Within r²SCAN+rVV10, niobium(110) in contact with yttrium tantalate (010) is found to have a vertical distance across the interface of 1.59 angstrom.
Within r²SCAN+rVV10, platinum(001) in contact with zirconium silicate (101) is found to have a vertical distance across the interface of 2.16 angstrom.
platinum(001) in contact with scandium phosphate (100) was studied in r²SCAN+rVV10, where its vertical distance across the interface equals 2.01 angstrom.
titanium nitride (001) in contact with sodium tantalate (001) was studied in r²SCAN+rVV10, where its vertical distance across the interface equals 1.80 angstrom.
Within r²SCAN+rVV10, rhenium(0001) in contact with yttrium orthosilicate (001) is found to have a vertical distance across the interface of 1.51 angstrom.
tungsten(110) in contact with yttrium orthoaluminate (001) was studied in r²SCAN+rVV10, where its vertical distance across the interface equals 1.80 angstrom.
Within r²SCAN+rVV10, niobium(110) in contact with tetragonal zirconia-structured hafnium oxide (101) is found to have a vertical distance across the interface of 1.38 angstrom.
Within r²SCAN+rVV10, rhenium(0001) in contact with hafnium germanate (001) is found to have a vertical distance across the interface of 1.30 angstrom.